Rb-Li-Bi compound Rb$_{2}$LiBi in Cmcm, +1% (001) biaxial strain by vdW-DF-C09 (remark: without LO-TO splitting) => top optical phonon 420 cm-1